Computed values

* ordered Hf0.5Zr0.5O2 (No. 7), (N_{O} + Sr_{Hf}) complex, polar orthorhombic phase, Hf and Zr in alternate (001) planes, charge 0, spin 1/2, on the O site with 2 Hf and 1 Zr at a mean 2.11 Å, about C1 symmetry, nucleus: Sr with 7 O at 2.34 to 2.93 Å and 1 N at 2.70 Å, part of the defect, 2.7 Å from the atom with the most spin: PBEsol on HSE06 geometries CQ(⁸⁷Sr) 78.5 MHz, integrated spin magnetization in the atom's Voronoi volume 0.003 electrons
* θ-Al2O3, (Hf_{Al} + Hf_{Al}) complex, in its lowest form at each charge: DD-r2SCAN (remark: not checked against measurements) relaxation volume of the defect with charge +1, electron chemical potential at the VBM 22.3 Å3, defect relaxation volume in charge state +1 at EF = E_CBM 29.5 Å3
* amorphous InGaZnO_x (In/Ga/Zn molar ratio 2/3/1), O atom (bonded to 1 In and 2 Ga; 2.69 Å from the defect) at interstitial H (charge -1; as H on metal; nearest metals Ga at 1.6 Å, In at 1.9 Å, Ga at 2.9 Å, In at 3.3 Å and Ga at 3.4 Å): r2SCAN (remark: not checked against measurements; a learned potential made the glass; usually not the lowest form at this charge; includes a lasting rearrangement of the glass; without the cell's charged background, about 0.2 eV higher per unit of positive charge; with the core hole its sign may differ) O 1s XPS binding energy shift (initial-state approximation) referenced to the mean of all O sites in the defect-free film 0.21 eV, initial-state O 1s core-level binding energy shift relative to the same atom in the defect-free structure 0.61 eV
* gas-phase ligand-exchange reaction VCl4 + BH3 → VHCl3 + BH2Cl: ωB97M-V//ωB97X-D3(BJ) (remark: not checked against measurements) enthalpy of reaction at 298 K 21.5 kJ mol⁻¹, reaction Gibbs energy ΔrG at 100 °C and 1 bar 5.6 kJ mol⁻¹, reaction Gibbs energy ΔrG at 200 °C and 1 bar 1.4 kJ mol⁻¹, reaction Gibbs energy ΔrG at 300 °C and 1 bar -2.8 kJ mol⁻¹, reaction Gibbs energy ΔrG at 400 °C and 1 bar -7.0 kJ mol⁻¹
* Si(100)-(2×1) with two H atoms per dimer, one at each end, surface Si atom (bonded to 3 Si, and to V of the adsorbate; 0.1 Å below the adsorbate-free surface's top heavy atom) beside the adsorbed product of the step Si-H* + VOCl3 → Si-VOCl2* + HCl, coverage 0.85 per nm²: r2SCAN+rVV10 (remark: the product may have lower forms) shortest Si-Si bond distance 2.35 Å, longest Si-Si bond distance 2.41 Å, silicon–vanadium bond distance to the adsorbate 2.48 Å
* prereaction complex for the ligand exchange MoI4(g) + SiH2Cl2(g) → MoHI3(g) + SiHCl2I(g), triplet: r2SCAN-D4//ωB97X-D3(BJ) (remark: not checked against measurements) ΔH(298 K) relative to separated reactants -4.4 kJ mol⁻¹
* InGaZnO4 (amorphous, surface OH: 6.9 nm⁻²), band of the Ga-O stretch of OH bonded to Ga (one mode per cell) at the reacting site before the step O-SiH3* + H2O → O-SiH2(OH)* + H2 (earlier: SiH3(NiPr2) binds at O-H and loses NiPr2 as HNiPr2), 1.2 nm² cell: r2SCAN+rVV10 (remark: one small patch, and a learned potential made the glass) mean length of the bonds involved in the stretch 1.821 Å, longitudinal interatomic force constant (Cartesian IFC) of the bond 16.7 eV/Å²
* gas-phase dissociative electron attachment e⁻ + Co(CO)2(NO)(thf) → Co(CO)2(thf)⁻ (as loosely held pieces) + NO, thf: tetrahydrofuran: PBE0-D3(BJ)//ωB97X-D3(BJ) (remark: not checked against measurements; a ground state's spin is unsure) thermochemical threshold at 0 K 1.49 eV